Calculated properties

Within r2SCAN with HSE06's shift, amorphous aluminum calcium silicon oxide (Al0.47Ca0.38Si0.15O1.385) (remark: a learned potential made the glass) is found to have a computed optical band gap Eg from the Tauc plot of 5.75 eV and a n (λ = 633 nm) of 1.680.

Within r2SCAN with HSE06's shift, amorphous zirconium zinc niobium oxide (Zr0.58Zn0.25Nb0.17O1.835) (remark: a learned potential made the glass) is found to have a computed optical band gap Eg from the Tauc plot of 4.42 eV and a n (λ = 633 nm) of 2.183.

Within r2SCAN+rVV10, amorphous Si73Li22Zn5 oxide (remark: a learned potential made the glass) is found to have a mass density ρm of 2.380 g/cm3, an E of 58.4 GPa, a ⟨CN_cation⟩ of 3.88, an average bond distance of 1.715 Å and a formation energy per atom (E_form) of -2.83 eV per atom.

Within r2SCAN+rVV10, amorphous Si70B16Mg14 oxynitride with 22% N (remark: a learned potential made the glass) is found to have an average bond distance of 1.689 Å and a formation energy per atom (E_form) of -2.43 eV per atom.

amorphous Ge25Si25Te50 was studied in r2SCAN+rVV10 (remark: a learned potential made the glass), where its mass density ρm equals 4.743 g/cm3, its E equals 30.6 GPa, its average atomic coordination equals 2.99, its average bond distance equals 2.563 Å and its formation energy per atom (E_form) equals 0.0591 eV per atom.

Within r2SCAN+rVV10, amorphous In11Se89 (remark: a learned potential made the glass) is found to have a mass density ρm of 4.553 g/cm3, an average atomic coordination of 2.42 and a formation energy per atom (E_form) of -0.0696 eV per atom.

Within r2SCAN with HSE06's shift, a-Te-Ge (33 at.% Ge, balance Te) (remark: a learned potential made the glass) is found to have a n (λ = 1550 nm) of 4.519.

Within r2SCAN with HSE06's shift, amorphous Ge31Sb29S25Te15 (remark: a learned potential made the glass) is found to have a n (λ = 1550 nm) of 4.339.

Within r2SCAN with HSE06's shift, amorphous Al52Zr33La15 oxide (remark: a learned potential made the glass) is found to have a computed optical band gap Eg from the Tauc plot of 5.37 eV and a n (λ = 633 nm) of 1.928.

a-Ta-Pb-O (cation ratio Ta:Pb = 90:10) was studied in r2SCAN (remark: a learned potential made the glass), where its static dielectric constant ε0 equals 17.5.

Within r2SCAN+rVV10, amorphous Hf72Ba18Al10 oxide (remark: a learned potential made the glass) is found to have a mass density ρm of 7.869 g/cm3, an E of 106 GPa, a ⟨CN_cation⟩ of 6.22, an average bond distance of 2.236 Å and a formation energy per atom (E_form) of -3.62 eV per atom.

Within r2SCAN, amorphous Si82Al10Y8 oxide (remark: a learned potential made the glass) is found to have a static dielectric constant ε0 of 4.86.

a-(Hf0.63Ti0.37)O2 was studied in r2SCAN with HSE06's shift (remark: a learned potential made the glass), where its computed optical band gap Eg from the Tauc plot equals 4.29 eV and its n (λ = 633 nm) equals 2.201.

amorphous silicon boron lithium oxide (Si0.54B0.35Li0.11O1.66) was studied in r2SCAN (remark: a learned potential made the glass), where its static dielectric constant ε0 equals 4.33.

amorphous zirconium lanthanum titanium oxide (Zr0.52La0.3Ti0.18O1.85) was studied in r2SCAN (remark: a learned potential made the glass), where its static dielectric constant ε0 equals 23.3.

amorphous silicon aluminum magnesium oxide (Si0.52Al0.37Mg0.11O1.705) was studied in r2SCAN+rVV10 (remark: a learned potential made the glass), where its mass density ρm equals 2.623 g/cm3, its E equals 86.6 GPa, its ⟨CN_cation⟩ equals 4.20, its average bond distance equals 1.738 Å and its formation energy per atom (E_form) equals -3.03 eV per atom.

a-ZrLaON (35.3 at.% Zr, 2.7 at.% La, 37.3 at.% O and 24.8 at.% N) was studied in r2SCAN+rVV10 (remark: a learned potential made the glass), where its mass density ρm equals 5.575 g/cm3, its E equals 132 GPa, its ⟨CN_cation⟩ equals 6.00, its average bond distance equals 2.180 Å and its formation energy per atom (E_form) equals -2.81 eV per atom.

Within r2SCAN with HSE06's shift, a-B0.542N0.458:H (17 at.% H, mass density 2.415 g cm⁻³) (remark: a learned potential made the glass; this method failed a lab check: refractive index) is found to have a n (λ = 633 nm) of 2.230.

Within r2SCAN+rVV10, amorphous Si84Na16 oxide (remark: a learned potential made the glass) is found to have a mass density ρm of 2.262 g/cm3, an E of 64.2 GPa, a ⟨CN_cation⟩ of 4.16, an average bond distance of 1.779 Å and a formation energy per atom (E_form) of -2.90 eV per atom.

a-SiAlON (23.9 at.% Si, 16 at.% Al, 36.7 at.% O and 23.4 at.% N) was studied in r2SCAN (remark: a learned potential made the glass), where its static dielectric constant ε0 equals 7.14.

amorphous As39Ge8Se46S7 was studied in r2SCAN with HSE06's shift (remark: a learned potential made the glass; this method failed a lab check: Tauc gap, between like materials), where its computed optical band gap Eg from the Tauc plot equals 1.49 eV.

Within r2SCAN with HSE06's shift, a-Te-Sb-Se-Ge (29 at.% Sb, 20 at.% Se and 6 at.% Ge, balance Te) (remark: a learned potential made the glass) is found to have a n (λ = 1550 nm) of 4.376.

Within r2SCAN+D3, a-Se-S-As-Ge (20.1 at.% S, 20 at.% As and 19 at.% Ge, balance Se) (remark: a learned potential made the glass) is found to have a computed bandgap without tail states of 1.83 eV.

a-Sb-Te-As (38 at.% Te and 22 at.% As, balance Sb) was studied in r2SCAN+rVV10 (remark: a learned potential made the glass), where its mass density ρm equals 5.784 g/cm3, its E equals 22.8 GPa, its average atomic coordination equals 2.77, its average bond distance equals 2.800 Å and its formation energy per atom (E_form) equals 0.0626 eV per atom.

Within r2SCAN, a-ZrHfON (30.4 at.% Zr, 5 at.% Hf, 52.3 at.% O and 12.3 at.% N) (remark: a learned potential made the glass) is found to have a static dielectric constant ε0 of 24.8.

amorphous tin zinc aluminum oxide (Sn0.64Zn0.24Al0.12O1.7) was studied in r2SCAN with HSE06's shift (remark: a learned potential made the glass), where its n (λ = 633 nm) equals 2.006.

Within r2SCAN, amorphous Si61N25H14 at 2.332 g/cm³ (remark: a learned potential made the glass) is found to have a static dielectric constant ε0 of 12.9.

amorphous Al80B20 oxynitride with 34% N was studied in r2SCAN with HSE06's shift (remark: a learned potential made the glass), where its computed optical band gap Eg from the Tauc plot equals 5.04 eV and its n (λ = 633 nm) equals 1.799.

a-(Al0.64Y0.19La0.17)2O3 was studied in r2SCAN+rVV10 (remark: a learned potential made the glass), where its mass density ρm equals 4.264 g/cm3, its E equals 117 GPa, its ⟨CN_cation⟩ equals 5.25, its average bond distance equals 2.080 Å and its formation energy per atom (E_form) equals -3.45 eV per atom.

amorphous indium germanium zinc oxide (In0.59Ge0.28Zn0.13O1.575) was studied in r2SCAN with HSE06's shift (remark: a learned potential made the glass), where its n (λ = 633 nm) equals 2.024.

amorphous Ge19Si7Se74 was studied in a learned potential, where its ρ_mass equals 3.738 g/cm3, its atom density equals 30.33 atoms/nm³ and its average coordination number Z equals 2.524.

Within r2SCAN+rVV10, amorphous hafnium silicon aluminum lanthanum oxide (Hf0.59Si0.15Al0.13La0.13O1.87) (remark: a learned potential made the glass) is found to have a mass density ρm of 7.193 g/cm3, an E of 113 GPa, a ⟨CN_cation⟩ of 5.79, an average bond distance of 2.091 Å and a formation energy per atom (E_form) of -3.56 eV per atom.